First-principles data

With PBEsol on r2SCAN+rVV10 geometries, we obtain for a vacuum-separated ZrO2 (001) slab containing 6 cation planes and constructed from the non-centrosymmetric orthorhombic structure (space group Pca2_1) (c as the polar axis, 1×2 supercell of area 53 Å², positive and negative faces capped with 2 OH⁻ and 2 H⁺ respectively, 1 Zr replaced by Hf in the cation layer nearest the negative face) (remark: not checked against measurements; sensitive to the arrangement of H) a change on doping in the vacuum-level step (polarization's positive face minus polarization's negative face) of 0.00 eV.

Calculations on a vacuum-separated Hf0.5Zr0.5O2 (001) slab containing 6 cation planes and constructed from the non-centrosymmetric orthorhombic structure (space group Pca2_1) (P along c, Hf/Zr alternating planes, 1×2, +P face capped with 2 OH⁻ and −P face with 2 H⁺, 1×Ca_Hf and 1×V_O per 53 Å² cell, dopants in the topmost cation layer at the H⁺-capped −P face) with LDA on r2SCAN+rVV10 geometries (remark: not checked against measurements; sensitive to the arrangement of H) yield a change on doping in the vacuum-level step (polarization's positive face minus polarization's negative face) of -0.81 eV.

With LDA on r2SCAN+rVV10 geometries, we obtain for a free-standing (001) slab of monoclinic (P21/c) Hf0.5Zr0.5O2 with 6 cation layers (Hf and Zr planes in alternation, 2×1 cell, bare slab, 2 Sc substituted for Hf and 1 O vacancy per 53 Å² cell, dopants at mid-thickness) (remark: not checked against measurements; its sign can depend on which middle layer the dopants took) a change on doping in the vacuum-level step (face with the higher vacuum level before doping minus face with the lower vacuum level before doping) of -0.29 eV.

With LDA on r2SCAN+rVV10 geometries, we obtain for a vacuum-separated HfO2 (101) slab containing 6 cation planes and constructed from the tetragonal structure (space group P42/nmc) (indexed on a 3.6 × 3.6 × 5.2 Å cell, with 2 H2O taken up on each face, doped with 1 Ti for Hf per 45 Å² cell, dopants in the middle layers) (remark: not checked against measurements; sensitive to the arrangement of H; its sign can depend on which middle layer the dopants took) a change on doping in the vacuum-level step (face with the higher vacuum level before doping minus face with the lower vacuum level before doping) of -0.32 eV.

Calculations on a vacuum-separated Hf0.5Zr0.5O2 (001) slab containing 6 cation planes and constructed from the non-centrosymmetric orthorhombic structure (space group Pca2_1) (polarization along c, alternating Hf and Zr planes, 1×2 surface cell, 2 × (OH⁻ on +P, H⁺ on −P), 2 In on Hf sites and 1 O vacancy per 53 Å² cell, dopants in the surface cation layer on the +P side) with r2SCAN+rVV10 (remark: not checked against measurements; includes a lasting rearrangement of the host; sensitive to the arrangement of H) yield a change on doping in the vacuum-level step (polarization's positive face minus polarization's negative face) of 0.69 eV.

Calculations on a free-standing (100) film of 6 cation layers cut from polar orthorhombic (Pca21) Hf0.5Zr0.5O2 (polar axis c, Hf and Zr in alternate planes, 1×2 cell, bare, doped with 2 Dy for Hf and 1 O vacancy per 51 Å² cell, dopants in the middle layers) with r2SCAN+rVV10 (remark: not checked against measurements; the doped film is only metastable; includes a rearrangement of a face; its sign can depend on which middle layer the dopants took) yield a change on doping in the vacuum-level step (face with the higher vacuum level before doping minus face with the lower vacuum level before doping) of -0.42 eV.

Calculations on a free-standing (100) film of 6 cation layers cut from polar orthorhombic (Pca21) Hf0.5Zr0.5O2 (polar axis c, Hf and Zr in alternate planes, 1×2 cell, bare, doped with 1 Ce for Hf per 51 Å² cell, dopants in the middle layers) with r2SCAN on r2SCAN+rVV10 geometries (remark: not checked against measurements; its sign can depend on which middle layer the dopants took) yield a change on doping in the vacuum-level step (face with the higher vacuum level before doping minus face with the lower vacuum level before doping) of 0.05 eV.

Calculations on a free-standing (001) slab of monoclinic (P21/c) Hf0.5Zr0.5O2 with 6 cation layers (Hf and Zr planes in alternation, 2×1 cell, bare slab, 2 Gd substituted for Hf and 1 O vacancy per 53 Å² cell, dopants at mid-thickness) with r2SCAN on r2SCAN+rVV10 geometries (remark: not checked against measurements; its sign can depend on which middle layer the dopants took) yield a change on doping in the vacuum-level step (face with the higher vacuum level before doping minus face with the lower vacuum level before doping) of -0.61 eV.

Calculations on a vacuum-separated ZrO2 (001) slab containing 6 cation planes and constructed from the non-centrosymmetric orthorhombic structure (space group Pca2_1) (polar axis along c, 1×2 supercell, positive face with 2 added OH⁻ and negative face with 2 added H⁺, 1 substitutional Y on Zr and 1 interstitial H per 53 Å² cell, dopants in the outermost cation plane on the positive side) with r2SCAN on r2SCAN+rVV10 geometries (remark: not checked against measurements; includes a lasting rearrangement of the host; sensitive to the arrangement of H) yield a change on doping in the vacuum-level step (polarization's positive face minus polarization's negative face) of -0.49 eV.

With r2SCAN+rVV10, we obtain for a free-standing (001) film of 6 cation layers cut from polar orthorhombic (Pca21) ZrO2 (polar axis c, 1×2 cell, with 2 × (OH⁻ added on the positive face and H⁺ added on the negative face), doped with 2 La for Zr and 1 O vacancy per 53 Å² cell, dopants in the middle layers) (remark: not checked against measurements; the doped film is only metastable; includes a rearrangement of a face; sensitive to the arrangement of H; its sign can depend on which middle layer the dopants took) a change on doping in the vacuum-level step (polarization's positive face minus polarization's negative face) of -1.46 eV.

Calculations on a vacuum-separated ZrO2 (001) slab containing 6 cation planes and constructed from the non-centrosymmetric orthorhombic structure (space group Pca2_1) ([001] polar axis, 1×2 in-plane cell, 2 × (OH⁻ added to the positive side, H⁺ to the negative side), 2 × Zr→Ga substitution and 1 × O vacancy in each 53 Å² cell, dopants at mid-thickness) with r2SCAN+rVV10 (remark: not checked against measurements; the doped film is only metastable; includes a rearrangement of a face; sensitive to the arrangement of H; its sign can depend on which middle layer the dopants took) yield a change on doping in the vacuum-level step (polarization's positive face minus polarization's negative face) of -0.84 eV.

With r2SCAN on r2SCAN+rVV10 geometries, we obtain for a vacuum-separated HfO2 (001) slab containing 6 cation planes and constructed from the non-centrosymmetric orthorhombic structure (space group Pca2_1) (polar c axis, 1 × 2 in-plane cell, 2 OH⁻/H⁺ pairs (OH⁻ added to the positive face, H⁺ to the negative face), Nb_Hf and N_O co-doping at 1 and 1 per 52 Å² cell, dopants at the negative face in its outermost cation layer) (remark: not checked against measurements; sensitive to the arrangement of H) a change on doping in the vacuum-level step (polarization's positive face minus polarization's negative face) of -1.11 eV.